Calculated properties

Compound; Symmetry; Functional; Density of electronic states g(E) within roughly 0.2 eV on either side of the Fermi level [states/eV per atom]; Average Fermi velocity [10⁵ m/s]
cubic MgAu2Al; Fm-3m, no. 225; HSE06; 0.219; 15.20